First-principles data

compound; space group; method; result
TlAlSe2; I4/mcm; r2SCAN+rVV10, averaged at 300 K; avg. mh* 0.57 m_0
MgMnBr4; R-3m, No. 166; r2SCAN+U+rVV10, averaged at 300 K; avg. mh* 2.33 m_0
Zn2Ge2AsP3; Fmm2, No. 42; r2SCAN+D4, averaged at 300 K; avg. mh* 0.25 m_0
SrH2; Fm-3m, No. 225; r2SCAN+rVV10, averaged at 300 K; avg. mh* 0.38 m_0
CdSbAsO6; P312, No. 149; a calculation of effective masses (r2SCAN on HSE06's structure, without spin-orbit coupling); "avg. mh* 4.73 m_0; electron density-of-states effective mass 0.28 m_0; effective electron mass mn* in the direction of lowest mass 0.26 m_0; maximum directional electron effective mass 0.32 m_0; interband spacing to the next-higher band at the electron band edge 3.76 eV; valence-band DOS effective mass 8.67 m_0"
LiGaAs2O7; C2, No. 5; a calculation of effective masses (r2SCAN on HSE06's structure, without spin-orbit coupling); "avg. mh* 3.93 m_0; electron density-of-states effective mass 0.39 m_0; effective electron mass mn* in the direction of lowest mass 0.36 m_0; maximum directional electron effective mass 0.42 m_0; interband spacing to the next-higher band at the electron band edge 3.84 eV; valence-band DOS effective mass 5.30 m_0"
TlNbO3; C2/c, No. 15; r2SCAN, averaged at 300 K; avg. mh* 1.43 m_0
AgBiS2; Fd-3m, No. 227; r2SCAN+rVV10, averaged at 300 K; avg. mh* 0.44 m_0